Simulation summary

At the PBEsol level, diffusion of the Nb_Ti-Vac_Ti complex in alpha-titanium (path: the lowest for long-range travel within one plane) (remark: a rival form or path lies close; this method missed its lab check) shows an energy barrier to migration with the cell volume changed hydrostatically by -1.5% of 0.364 eV, an energy barrier to migration with the cell volume changed hydrostatically by +1.5% of 0.399 eV, an activation energy for migration under -2% biaxial strain in the (001) plane of 0.359 eV, an activation energy for migration under +2% biaxial strain in the (001) plane of 0.353 eV, a diffusion barrier for the most favourable orientation under uniaxial [100] loading, strain -1% of 0.300 eV and a diffusion barrier for the most favourable orientation under uniaxial [100] loading, strain +1% of 0.315 eV.

According to r2SCAN, Sn migration by the interstitial mechanism in alpha-quartz GeO2 (P3121) (path: the lowest for long-range travel along one line, charge +2) (remark: not checked against measurements) has an energy barrier to migration with the cell volume changed hydrostatically by -1.5% of 0.188 eV, an energy barrier to migration with the cell volume changed hydrostatically by +1.5% of 0.195 eV, an activation energy for migration under -2% biaxial strain in the (001) plane of 0.187 eV, an activation energy for migration under +2% biaxial strain in the (001) plane of 0.196 eV, a diffusion barrier for the most favourable orientation under uniaxial [100] loading, strain -1% of 0.227 eV and a diffusion barrier for the most favourable orientation under uniaxial [100] loading, strain +1% of 0.161 eV.